Calculated properties

[LC-ωPBE] low quartz (silica), Na substitutional on Si, 11.1% Na doping (remark: doubtful: the cell isn't fully relaxed): calculated width of the largest electronic gap close to EF = 8.420 eV, calculated gap between the highest occupied and lowest unoccupied levels = 8.420 eV, total spin moment ms of the cell = 1 Bohr magnetons, maximum spin magnetic moment on a single atom = 0.416 Bohr magnetons; vs lab value: undoped SiO2 (quartz, P3121): band gap = 9.0 eV (approximate)
[DFT-HSE06] Nb5Si3 in P63/mcm, Ge substituting for Si, 1 in 12: substitution energy = 0.25 eV
[optB86b-vdW] Ta5W2CN6 in P3m1 (remark: doubtful: it includes the strain energy of another functional's geometry): E_form = -0.92 eV per atom
[DFT-HSE06] SrLa4 in I4/mmm: DOS near EF (about ±0.4 eV) = 1.243 states/eV per atom
[DFT-r2SCAN] osmium disilicide (OsSi2) in Cmce, Rh substitutional on Os (site 2 of 2), 1/8 substitution: substitution energy = 0.63 eV
[DFT-PBEsol] SrCa2In2Ge in Cmcm, (010) surface, 17.5 Å film: calculated bandgap energy = 0.00 eV
[DFT-r2SCAN] CaIn2Ge2 in P-3m1, La substituting for Ca, 1 in 6: substitution energy = -0.46 eV
[DFT-r2SCAN] Pb7Se4Te3 in Immm, neutral Te vacancy (site 1 of 2), 28-atom cell, from the pure elements: E_form = 2.27 eV
[DFT-HSE06] Ni2SnSb in P-6m2, (11-20)-oriented surface, 3.9 Å slab (remark: doubtful): DOS near EF (about ±0.2 eV) = 0.328 states/eV per atom
[DFT (LDA)] Li2CdSiSe4 in I-42m: bulk modulus K = 43 GPa
[r²SCAN+D3(BJ)] In2Ga6P7As in Cm, neutral Ga vacancy (site 2 of 4), 32-atom host supercell: calculated width of the largest electronic gap close to EF = 0.968 eV, calculated gap between the highest occupied and lowest unoccupied levels = 0.000 eV
[SevenNet-0 (machine-learned potential)] Ti4CoNi3 in Amm2 (remark: doubtful: the cell and its end members may not have kept one structure): energy relative to the composition-weighted average of TiCo and TiNi in their Cmcm forms = 2.128 meV atom⁻¹
[OFR2] Y8Bi2Te3S3 in C2/m (remark: doubtful: it includes the strain energy of another functional's geometry): energy relative to the composition-weighted average of Y4BiTe3 and Y4BiS3 in their Cmmm forms = 64.97 meV atom⁻¹
[DFT-PBEsol] orthorhombic silver indium selenide, (010)-oriented surface, 12.8 Å slab: specific surface energy = 0.30 J m⁻²
[DFT-PBEsol] CoNi2Al4 in C2/m, (100)-oriented surface, 8.8 Å slab: specific surface energy = 1.68 J m⁻²
[PBEsol+DMFT] VTe5 in Cmcm, sheet, 2 layers: calculated bandgap energy = 0.00 eV
[DFT-PBEsol] ScPd2Cu, (100) film, about 10 Å thick ({110} on the underlying tetragonal axes), with Mn for the outermost Cu: average distance from each atom to its closest neighbor = 2.690 Å, thickness excluding van der Waals radii = 8.475 Å, dNN between a substituted site and the rest of the film = 2.676 Å
[HSEsol] SrScCuTe3 in P2_1/m, (010)-oriented surface, 10.5 Å slab (remark: doubtful: it includes the strain energy of another functional's geometry): specific surface energy = 0.63 J m⁻²
[PET-OMat-S (machine-learned potential)] FeZn2Al3Ga3 in P-62m: V/N = 15.6 Å^3/atom
[optB88-vdW] HfTi3As2P2 in P3m1, (11-20) surface, 3.6 Å film: DOS near EF (about ±0.2 eV) = 0.621 states/eV per atom
[DFT-PBEsol] RuNi7 in Fm-3m, Mn substitutional on Ru, 1/4 substitution: substitution energy = -0.84 eV
[DFT-PBEsol] NbWSiC3 in P3m1: DOS near EF (about ±0.4 eV) = 0.416 states/eV per atom
[PET-OMat-S (machine-learned potential)] LiTl2TiCl6 in P-3m1: E_form = -1.59 eV per atom
[r²SCAN+D3(BJ)] SrBiAsO5 in P-1, neutral As vacancy, 32-atom cell, from the pure elements (remark: doubtful: it includes the strain energy of another functional's geometry): E_form = 8.38 eV
[DFT-r2SCAN] Ta2Ni3 in P4/nmm: E_form = -0.28 eV per atom
[vdW-DF2] Ti2CrIr in P4/mmm, Ag substituting for Ir, 1 in 8 (remark: doubtful: it includes the strain energy of another functional's geometry): substitution energy = 2.41 eV
[vdW-DF-cx] Al3B5N5P3 in Cm, neutral B vacancy (site 1 of 5), 32-atom cell, chemical potentials of the pure elements (remark: doubtful: it includes the strain energy of another functional's geometry): E_form = 3.88 eV
[r²SCAN+D3(BJ)] Cs5CuO2Te in P4/mmm, neutral Cu vacancy, 36-atom cell, chemical potentials of the pure elements: E_form = 2.35 eV
[DFT-HSE06] Cd3HgZn3S7 in R3m, neutral F in an interstitial position, 42-atom host supercell (remark: doubtful: a missing or small moment may come from starting with too little spin, or none): calculated width of the largest electronic gap close to EF = 1.839 eV, calculated gap between the highest occupied and lowest unoccupied levels = 0.000 eV
[MACE-MPA-0 (machine-learned potential)] NbWMo2Se8 in Cm, neutral Se vacancy (site 2 of 8), 24-atom cell, chemical potentials of the pure elements (remark: doubtful: it includes the strain energy of another functional's geometry): E_form = 2.52 eV
[DFT (LDA)] Rb3KGa4H4 in Pm (remark: doubtful: it includes the strain energy of another functional's geometry): energy relative to the composition-weighted average of KGaH and RbGaH in their R-3m forms = 1.657 meV atom⁻¹
[DFT-PBEsol] MgPb3S2Se2 in R3m: bulk modulus K = 59 GPa